PbAlIn2Sr2 [P3m1], +2.4% uniaxial strain along [1-100] by DFT (r2SCAN) => density of states within about 0.2 eV of the Fermi level 0.494 states/eV per atom